First-principles data

With HISS, we obtain for N on O's site near the interface of amorphous Al2O3 on amorphous InGa3Zn2O8 (0.2 Å into the amorphous InGa3Zn2O8 from interface 1) (remark: one site in one model; the glass itself may hold the carrier; the same calculation in HSE06 missed its lab check) a 0/-1 CTL referenced to the VBM of amorphous InGa3Zn2O8 of 3.19 eV.